ωB97M-V//r2SCAN+rVV10 with a CCSD(T) cluster correction run on α-cristobalite SiO2(101) terminated by 4.9 non-geminal single silanol groups per nm², reaction O-Cu(dmap)* + H2 → O-CuH* + Hdmap (co-reactant's ligand exchange; following O-H* + Cu(dmap)2 → O-Cu(dmap)* + Hdmap; the grafted Cu is bonded to one O and one OH of the surface; dmap = 1-dimethylamino-2-propoxo), slab model with a 1.63 nm² lateral cell (remark: not checked against measurements; the reference surface relaxed to a lower form) finished: E_ads of the unreacted molecule (negative = bound) = -0.06 eV